Computed values

As<sub>3</sub>In<sub>5</sub>S<sub>3</sub>(13-3) slab [Cm] / r²SCAN+rVV10 (remark: may be polar) / E<sub>surf</sub>: 0.69 J/m^2
CoNb<sub>4</sub>Si(310) slab [P4/mcc], no spin / r²SCAN / E<sub>surf</sub>: 2.80 J/m^2
Ga<sub>3</sub>N<sub>20</sub>O<sub>56</sub>Rh(110) slab [P1] / r²SCAN+rVV10 (remark: perhaps lowered by a distortion) / E<sub>surf</sub>: 0.23 J/m^2
half-Heusler BiNiY(100) slab, no spin / r²SCAN (remark: may be polar) / E<sub>surf</sub>: 1.21 J/m^2
AuInMg<sub>2</sub>Te<sub>4</sub>(110) slab [I-42m] / r²SCAN+rVV10 / E<sub>surf</sub>: 0.36 J/m^2
AgCu<sub>4</sub>(110) slab [I4/m] / r²SCAN / E<sub>surf</sub>: 1.51 J/m^2
In<sub>8</sub>P<sub>8</sub>S<sub>8</sub>SnZn<sub>7</sub>(001) slab [P1] / r²SCAN / E<sub>surf</sub>: 0.65 J/m^2
hafnium carbodiimide(001) slab [Pbcn] / r²SCAN+rVV10 / E<sub>surf</sub>: 0.66 J/m^2
nickel orthoborate(112) slab [Pnnm] / r²SCAN / E<sub>surf</sub>: 1.09 J/m^2
Cu<sub>5</sub>DyGa<sub>7</sub>(101) slab [Imm2] / r²SCAN / E<sub>surf</sub>: 1.03 J/m^2
La<sub>3</sub>Ni<sub>3</sub>Zn(010) slab [Cmcm], no spin / PBEsol / E<sub>surf</sub>: 1.02 J/m^2
Hg<sub>3</sub>S<sub>2</sub>Se(110) slab [C2] / r²SCAN / E<sub>surf</sub>: 0.16 J/m^2
YIn3Al8Sb12 [P1], (-411) surface / r²SCAN / E<sub>surf</sub>: 0.57 J/m^2
O<sub>8</sub>SnTi<sub>3</sub>(100) slab [P2/m] / r²SCAN / E<sub>surf</sub>: 1.09 J/m^2
B<sub>3</sub>Ni<sub>7</sub>(11-20) slab [P6<sub>3</sub>mc], no spin / r²SCAN / E<sub>surf</sub>: 2.53 J/m^2
La3Ag3Bi4 [I-43d], (111) surface / r²SCAN / E<sub>surf</sub>: 0.86 J/m^2
AgCu2SbS4 [I-42m], (101) surface / r²SCAN / E<sub>surf</sub>: 0.35 J/m^2
Br<sub>3</sub>CTh<sub>2</sub>(40-3) slab [C2/m] / r²SCAN+rVV10 / E<sub>surf</sub>: 0.23 J/m^2
BiO<sub>2</sub>Y<sub>2</sub>(001) slab [I4/mmm] / r²SCAN / E<sub>surf</sub>: 1.00 J/m^2
Er1 Se3 Tl3(102) surface [#11] / r²SCAN / E<sub>surf</sub>: 0.12 J/m^2
CsErZnTe3 [Cmcm], (130) surface / r²SCAN / E<sub>surf</sub>: 0.27 J/m^2
Ag<sub>2</sub>BaRbTe<sub>4</sub>(105) slab [I4mm] / r²SCAN (remark: perhaps lowered by a distortion) / E<sub>surf</sub>: 0.31 J/m^2
potassium silver carbonate(021) slab [Ibca] / r²SCAN / E<sub>surf</sub>: 0.26 J/m^2
Al<sub>7</sub>N<sub>16</sub>RhTi<sub>8</sub>(301) slab [P-1] / r²SCAN / E<sub>surf</sub>: 1.32 J/m^2
Mg4Ti5MoO16 [P1], (01-1) surface / r²SCAN (remark: may be polar) / E<sub>surf</sub>: 1.22 J/m^2
AgIn<sub>3</sub>Sc<sub>4</sub>(110) slab [P4/mmm] / r²SCAN / E<sub>surf</sub>: 1.11 J/m^2
strontium bromide iodide(103) slab [Pnma] / r²SCAN+rVV10 / E<sub>surf</sub>: 0.30 J/m^2
Be2PbGeP4 [I-4], (116) surface / r²SCAN (remark: may be polar) / E<sub>surf</sub>: 0.87 J/m^2
BiHfMg(001) slab [I4/mmm] / r²SCAN / E<sub>surf</sub>: 0.42 J/m^2
C<sub>27</sub>HfSi<sub>26</sub>(100) slab [F-43m] / r²SCAN (remark: may be polar) / E<sub>surf</sub>: 3.51 J/m^2
MoScSi(10-10) slab [P-62m] / r²SCAN / E<sub>surf</sub>: 2.06 J/m^2
OsTcTi<sub>2</sub>(210) slab [Fm-3m] / r²SCAN / E<sub>surf</sub>: 3.16 J/m^2